Q: What does PBE give for the SnGe₃ (112̄0) surface (P3m1) (8.4 Å film, hydrogen-capped)?
A: The CBM depth below vacuum is 3.7 eV.

Task: estimate the PBEsol result for the (11-20) surface of MgZnSe2 (R3m) (8.2 Å film).
Answer: CBM depth below vacuum 3.7 eV